Calculated properties

AlN (aluminum nitride), hafnium atom occupying an aluminum lattice site (Hf_Al), charge 0, spin 1/2, about Cs symmetry, nucleus: Al with 4 N at 1.87 to 1.89 Å, 3.26 Å from the atom with the most spin by HSE06 (remark: the isotropic part lacks core polarization) => smallest-magnitude principal component of A(²⁷Al) 33.4 MHz, intermediate-magnitude principal value of the ²⁷Al hyperfine tensor 33.4 MHz, largest-magnitude principal component of A(²⁷Al) 38.4 MHz